First-principles data

r²SCAN ΔSCF on r²SCAN+rVV10 geometries predicts that a surface Cu atom (bonded to 9 Cu, and to Sb of the adsorbate; level with the adsorbate-free surface's top heavy atom) beside intact adsorbed SbCl3 on bare Cu(111) (coverage 1.14 per nm²) (remark: its lab check passed, but had no case like this; at best metastable, as a reacted form is lower) has an EB(Cu 2p3/2) (EF = 0, calibrated to one experimental line) of 933.11 eV, a Cu 2p3/2 relative binding energy (substrate line set to zero) of 0.31 eV, a Cu 2p3/2 BE shift from the substrate line (initial-state part only) of 0.35 eV and a final-state component of the Cu 2p3/2 CLS (referenced to the substrate line) of -0.04 eV.